transition-state theory on r2SCAN+rVV10 gives the reaction C-H* + RuO4 → C-(RuO4·H)* at a full inhibitor layer of octylphosphonic acid (bound by OctPO3H2 + OH* → PC8H18O3* + H2O; 0.7 per nm²) on methylated amorphous SiO2 (a model of SiOCH), with 2.8 Si-CH3 and 1.4 OH per nm² (1.45 nm² cell, gas at 10 Pa) (remark: not checked against measurements; an unconfirmed saddle; one patch of a glass that a learned potential made; the slab may have a lower form; with estimated vibrations) a log10 of the net rate per site in s⁻¹, ignoring competing reactions (150 °C) of -8.3, a log10 of the net rate per site in s⁻¹, ignoring competing reactions (250 °C) of -6.7 and a log10 of the net rate per site in s⁻¹, ignoring competing reactions (350 °C) of -6.0. transition-state theory on optB88-vdW//r2SCAN+rVV10 predicts that the reaction [C5H7O2]* + Ru(PhEt)(Et-chd) → [C5H7O2]Ru(PhEt)* + Et-chd (Ru(PhEt)(Et-chd) = (1-ethyl-1,4-cyclohexadiene)(ethylbenzene)ruthenium) at a full inhibitor layer of acetylacetone (enol) (bound by Hacac → C5H7O2* + ½ H2; 2.5 per nm²), less one molecule per cell, on pristine Ru(0001) (surface cell area 1.57 nm², p = 10 Pa) (remark: not checked against measurements; from a constrained structure, not a true saddle; other bonds change too; the constraint may raise the top; the true top may be higher; with estimated vibrations) has a log10 of the net rate per site in s⁻¹, ignoring competing reactions (150 °C) of -11.6, a log10 of the net rate per site in s⁻¹, ignoring competing reactions (250 °C) of -9.2 and a log10 of the net rate per site in s⁻¹, ignoring competing reactions (350 °C) of -7.8. transition-state theory on rev-vdW-DF2//r2SCAN+rVV10 gives the reaction Mo(NMe2)4 → C8H23MoN4* + H* (by C-H scission; Mo(NMe2)4 = tetrakis(dimethylamido)molybdenum) at a full inhibitor layer of acetic acid (bound by AcOH → C2H3O2* + ½ H2; 7.4 per nm²), less one molecule per cell, on bare W(110) (1.48 nm² cell, gas at 10 Pa) (remark: not checked against measurements; a product has no bond to the surface, and might desorb; an unconfirmed saddle; the inhibitors move aside, over an unknown barrier; with estimated vibrations) a log10 of the net rate per site in s⁻¹, ignoring competing reactions (150 °C) of -29.3, a log10 of the net rate per site in s⁻¹, ignoring competing reactions (250 °C) of -24.9 and a log10 of the net rate per site in s⁻¹, ignoring competing reactions (350 °C) of -21.9. transition-state theory on optB88-vdW//r2SCAN+rVV10 predicts that the reaction Ru(tmm)(CO)3 → Ru(tmm)(CO)2* + CO (Ru(tmm)(CO)3 = tricarbonyl(trimethylenemethane)ruthenium) at a full inhibitor layer of butanethiol (bound by BuSH + OH* → C4H9S* + H2O; 3.1 per nm²), less one molecule per cell, on a-Ta2O5 (4.7 OH/nm²) (surface cell area 1.27 nm², p = 10 Pa) (remark: not checked against measurements; an unconfirmed saddle; one patch of a glass that a learned potential made; the slab has a lower form; with estimated vibrations) has a log10 of the net rate per site in s⁻¹, ignoring competing reactions (150 °C) of -13.2, a log10 of the net rate per site in s⁻¹, ignoring competing reactions (250 °C) of -10.5 and a log10 of the net rate per site in s⁻¹, ignoring competing reactions (350 °C) of -8.9. transition-state theory on r2SCAN+rVV10 predicts that the reaction [C4H7O]* + Hf(NMe2)4 → NMe2* + [C4H7O]Hf(NMe2)3* (Hf(NMe2)4 = tetrakis(dimethylamido)hafnium) at a full inhibitor layer of butanal (bound by butanal → C4H7O* + ½ H2; 5.9 per nm²), less one molecule per cell, on pristine Mo(110) (surface cell area 1.54 nm², p = 10 Pa) (remark: not checked against measurements; from a constrained structure, not a true saddle; the final products' energy is unknown; with estimated vibrations) has a log10 of the net rate per site in s⁻¹, ignoring competing reactions (150 °C) of -42.8, a log10 of the net rate per site in s⁻¹, ignoring competing reactions (250 °C) of -35.8 and a log10 of the net rate per site in s⁻¹, ignoring competing reactions (350 °C) of -31.0. transition-state theory on r2SCAN+rVV10 gives the reaction MoCl5 → MoCl4* + Cl* at a full inhibitor layer of bis(dimethylamino)dimethylsilane (bound by SiMe2(NMe2)2 → SiC4H12N* + C2H6N*; 1.1 per nm²) on bare (100) face of TiN (surface cell area 1.78 nm², p = 10 Pa) (remark: not checked against measurements; from a constrained structure, not a true saddle; other bonds change too; the product can fall back, so it assumes a further step that takes 1 s; with estimated vibrations) a log10 of the net rate per site in s⁻¹, ignoring competing reactions (250 °C) of 0.0, a log10 of the net rate per site in s⁻¹, ignoring competing reactions (400 °C) of 0.1 and a log10 of the net rate per site in s⁻¹, ignoring competing reactions (550 °C) of 0.2. transition-state theory on r2SCAN+rVV10 gives the reaction Mo(CO)6 → Mo(CO)5* + CO at a full inhibitor layer of pivalic acid (bound by tBuCOOH + OH* → C5H9O2* + H2O; 3.6 per nm²) on a-Al2O3 (7.2 OH/nm²) (surface cell area 1.11 nm², p = 10 Pa) (remark: not checked against measurements; from a constrained structure, not a true saddle; one patch of a glass that a learned potential made; the final products' energy is unknown; the slab has a lower form; with estimated vibrations) a log10 of the net rate per site in s⁻¹, ignoring competing reactions (150 °C) of -65.8, a log10 of the net rate per site in s⁻¹, ignoring competing reactions (250 °C) of -53.3 and a log10 of the net rate per site in s⁻¹, ignoring competing reactions (350 °C) of -44.7. transition-state theory on HSE06-D3(BJ)//r2SCAN+rVV10 gives the reaction [C11H19O2]* + MoO2Cl2 → Cl* + [C11H19O2]MoO2Cl at a full inhibitor layer of 2,2,6,6-tetramethyl-3,5-heptanedione (enol) (bound by Hthd + NH2* → C11H19O2* + NH3; 1.7 per nm²) on a-Si3N4 with 4.3 NH2/nm² and 4.3 NH/nm² (surface cell area 1.16 nm², p = 10 Pa) (remark: not checked against measurements; from a constrained structure, not a true saddle; its edge-sharing tetrahedra may be unusually reactive; one patch of a glass that a learned potential made; the final products' energy is unknown; the slab has a lower form; with estimated vibrations) a log10 of the net rate per site in s⁻¹, ignoring competing reactions (250 °C) of -29.8, a log10 of the net rate per site in s⁻¹, ignoring competing reactions (400 °C) of -23.2 and a log10 of the net rate per site in s⁻¹, ignoring competing reactions (550 °C) of -19.0. transition-state theory on rev-vdW-DF2//r2SCAN+rVV10 predicts that the reaction SnCl4 → SnCl3* + Cl* (opening one of the surface's Si-Si bonds) on Si(100)-(2×1):H with one H per dimer atom (surface cell area 1.18 nm², p = 10 Pa) (remark: this method missed its lab check on sticking probabilities; other bonds change too; with estimated vibrations) has a log10 of the net rate per site in s⁻¹, ignoring competing reactions (150 °C) of -9.6, a log10 of the net rate per site in s⁻¹, ignoring competing reactions (250 °C) of -7.7, a log10 of the net rate per site in s⁻¹, ignoring competing reactions (350 °C) of -6.5 and a log10 of the net rate per site in s⁻¹, ignoring competing reactions (450 °C) of -6.6. transition-state theory on rev-vdW-DF2//r2SCAN+rVV10 gives the reaction SiMe2(tBu)(NMe2) → SiMe2(tBu)* + NMe2* (with further changes of bonds; SiMe2(tBu)(NMe2) = (tert-butyl)(dimethylamino)dimethylsilane) on a-HfO2 (6.7 OH/nm²) (surface cell area 1.19 nm², p = 10 Pa) (remark: this method missed its lab check on sticking probabilities; a lower path may exist; one patch of a glass that a learned potential made; other bonds change too; with estimated vibrations) a log10 of the net rate per site in s⁻¹, ignoring competing reactions (150 °C) of -18.3, a log10 of the net rate per site in s⁻¹, ignoring competing reactions (250 °C) of -15.6, a log10 of the net rate per site in s⁻¹, ignoring competing reactions (350 °C) of -13.8 and a log10 of the net rate per site in s⁻¹, ignoring competing reactions (450 °C) of -12.4. transition-state theory on r2SCAN+rVV10 predicts that the reaction O-[C3H9Si]* + HfCl4 → O-HfCl3* + [C3H9Si]Cl at a full inhibitor layer of (dimethylamino)trimethylsilane (bound by SiMe3(NMe2) + H* → SiC3H9* + C2H7N; 2.7 per nm²) on amorphous WO3 with 4.1 OH per nm² (a model of tungsten's native oxide) (1.46 nm² cell, gas at 10 Pa) (remark: not checked against measurements; from a constrained structure, not a true saddle; one patch of a glass that a learned potential made; with estimated vibrations) has a log10 of the net rate per site in s⁻¹, ignoring competing reactions (150 °C) of -20.2, a log10 of the net rate per site in s⁻¹, ignoring competing reactions (250 °C) of -16.5 and a log10 of the net rate per site in s⁻¹, ignoring competing reactions (350 °C) of -14.0. transition-state theory on r2SCAN+rVV10 predicts that the reaction Ru(tmm)(CO)3 → Ru(tmm)(CO)2* + CO* (Ru(tmm)(CO)3 = tricarbonyl(trimethylenemethane)ruthenium) at a full inhibitor layer of hexanethiol (bound by HexSH → C6H13S* + ½ H2; 6.1 per nm²), less one molecule per cell, on pristine Cu(111) (surface cell area 1.48 nm², p = 10 Pa) (remark: not checked against measurements; an unconfirmed saddle; the inhibitors move aside, over an unknown barrier; the product can fall back, so it assumes a further step that takes 1 s; with estimated vibrations) has a log10 of the net rate per site in s⁻¹, ignoring competing reactions (150 °C) of -36.7, a log10 of the net rate per site in s⁻¹, ignoring competing reactions (250 °C) of -32.2 and a log10 of the net rate per site in s⁻¹, ignoring competing reactions (350 °C) of -29.2. transition-state theory on r2SCAN+rVV10 predicts that the reaction O-H* + Ru(tmm)(CO)3 → O-Ru(CO)3(tmm·H)* (Ru(tmm)(CO)3 = tricarbonyl(trimethylenemethane)ruthenium) at a full inhibitor layer of (dimethylamino)trimethylsilane (bound by SiMe3(NMe2) + H* → SiC3H9* + C2H7N; 2.8 per nm²), less one molecule per cell, on Cu2O(100) with 5.6 bridging OH per nm² (a model of copper's native oxide) (1.43 nm² cell, gas at 10 Pa) (remark: not checked against measurements; the product can fall back, so it assumes a further step that takes 1 s; with estimated vibrations) has a log10 of the net rate per site in s⁻¹, ignoring competing reactions (150 °C) of -13.4, a log10 of the net rate per site in s⁻¹, ignoring competing reactions (250 °C) of -13.5 and a log10 of the net rate per site in s⁻¹, ignoring competing reactions (350 °C) of -13.5. transition-state theory on optB88-vdW//r2SCAN+rVV10 gives the reaction Ru(tmm)(CO)3 → Ru(CO)3* + tmm* (Ru(tmm)(CO)3 = tricarbonyl(trimethylenemethane)ruthenium) on disordered RuO2/Ru(0001) with 3.8 OH nm⁻², a stand-in for ruthenium's native oxide (surface cell area 1.57 nm², p = 10 Pa) (remark: r2SCAN+rVV10 missed its lab check on sticking probabilities; includes a change of the surface's moments; its electronic state is in doubt; one patch of a glass that a learned potential made; the adsorbed molecule has a nearly broken bond; the product can fall back, so it assumes a further step that takes 1 s; with estimated vibrations) a log10 of the net rate per site in s⁻¹, ignoring competing reactions (150 °C) of -11.5, a log10 of the net rate per site in s⁻¹, ignoring competing reactions (250 °C) of -11.0, a log10 of the net rate per site in s⁻¹, ignoring competing reactions (350 °C) of -11.5 and a log10 of the net rate per site in s⁻¹, ignoring competing reactions (450 °C) of -11.8.